Calculated properties

formula; system; theory; remark; 0 K dissociation energy [eV]
the gas-phase dissociation nPr⁻ → C2H4 + CH3⁻; parent molecule: propyl radical; ωB97M-V//ωB97X-D3(BJ); "not checked against measurements; the ion is at best metastable"; 0.89